Task: estimate the MACE-MPA-0+D3(BJ) (machine-learned potential) result for monoclinic ordered InSe0.5S0.5 (Cm, #8).
Answer: volume 24.9 Å³ per atom